According to DD-PBE0 on HSE06 geometries, a hafnium substitutional on indium complexed with a missing indium atom in bixbyite In₂O₃ (charge -1, spin 1/2, on the In site with 6 O at a mean 2.18 Å and the In site with 6 O at a mean 2.19 Å, about C1 symmetry, nucleus: In with 6 O at 2.14 to 2.20 Å, 4.5 Å from the atom with the most spin) (remark: this charge is never the stable one; the isotropic part lacks core polarization) has a Fermi contact hyperfine parameter a of ¹¹⁵In of -21.8 MHz and a ¹¹⁵In anisotropic HF coupling A_aniso (A∥ = A_iso + 2A_aniso) of 1.16 MHz. At the HSE level, antisite phosphorus on the indium sublattice complexed with a silicon substitutional on indium in zinc-blende InP (space group F-43m) (charge +2, spin 1/2, about Cs symmetry, nucleus: In with 4 P at 2.54 to 2.62 Å, 2.62 Å from the atom with the most spin, mean of 2 alike) (remark: the isotropic part lacks core polarization) shows a Fermi contact hyperfine parameter a of ¹¹⁵In of -54.7 MHz and a ¹¹⁵In anisotropic HF coupling A_aniso (A∥ = A_iso + 2A_aniso) of 1.01 MHz.